Within PBEsol, wurtzite SiGe [P63mc, hexagonal] is found to have a Θ_D (elastic) of 451.6 K.
Within PET-OMAD-S (machine-learned potential), In5P2AsN2 [Cm] is found to have a Θ_D (elastic) of 294.2 K.
Mg2TiGeO6 [R3] was studied in PBEsol, where its Θ_D (elastic) equals 696.6 K.
Within PBEsol, InGaS3 [C2/m, monoclinic] is found to have a Θ_D (elastic) of 258.1 K.
bcc iron [Im-3m, cubic] was studied in PBEsol, where its Θ_D (elastic) equals 525.7 K. Experimentally, Fe (Im-3m) has a Debye temperature of 467 K (α, bcc).
AlGa4As5 [R3m] was studied in MACE-MPA-0 (machine-learned potential), where its Θ_D (elastic) equals 307.2 K.
Within PBEsol, half-Heusler MnPdSb [F-43m] is found to have a Θ_D (elastic) of 223.0 K.
In4NPAs2 [Cm, monoclinic] was studied in LDA (remark: doubtful), where its Θ_D (elastic) equals 253.7 K.
Within PET-OMat-S+D3(BJ) (machine-learned potential), Ga5AlP4As2 [Cm, monoclinic] is found to have a Θ_D (elastic) of 393.5 K.
Within PET-MAD-S 1.6+D3(BJ) (machine-learned potential), In4P3Sb [Amm2] is found to have a Θ_D (elastic) of 248.3 K.
Within MEAM (force field), face-centered cubic zirconium is found to have a Θ_D (elastic) of 290.9 K. Experiment gives Zr (phase not stated) a Debye temperature of 291 K (calorimetric, from low-temperature heat capacity).
ZnAl2S2Se2 [Cmm2] was studied in LDA, where its Θ_D (elastic) equals 341.1 K.